NaCaAsO₄ (Cmcm, No. 63) / r2SCAN+rVV10 / net magnetic moment μ: 0.00 μ_B/atom
Y₂ThNi₂ (C2/m, No. 12) / r2SCAN meta-GGA / net magnetic moment μ: 0.13 μ_B/atom
Ba₂AgBiTe (P6₃/mmc, No. 194) / r2SCAN+rVV10 / net magnetic moment μ: 0.00 μ_B/atom
PdAlF₅ (C2/c, No. 15) / r2SCAN meta-GGA / net magnetic moment μ: 0.00 μ_B/atom
Sr₂VSbO₆ (Pna2₁, No. 33) / HSE06 hybrid DFT / net magnetic moment μ: 0.00 μ_B/atom
Mg₅SeS₄ (R3m, No. 160) / r2SCAN meta-GGA / net magnetic moment μ: 0.00 μ_B/atom
kukharenkoite-(La) (Ba₂La(CO₃)₃F) / r2SCAN meta-GGA / net magnetic moment μ: 0.00 μ_B/atom
KAc₂SbTe₂ (P3̄m1, No. 164) / r2SCAN+rVV10 / net magnetic moment μ: 0.00 μ_B/atom
Hf3PbC2Bi (P2/m) / r2SCAN meta-GGA / net magnetic moment μ: 0.00 μ_B/atom
V₃WRe₅Al (P4mm, No. 99) / r2SCAN meta-GGA / net magnetic moment μ: 0.00 μ_B/atom
K3BeF5 (I4/mcm) / DFT (PBEsol) / net magnetic moment μ: 0.00 μ_B/atom
Ag₄Mg₈ZnAl₃Te₁₆ (P1, No. 1) / r2SCAN meta-GGA / net magnetic moment μ: 0.00 μ_B/atom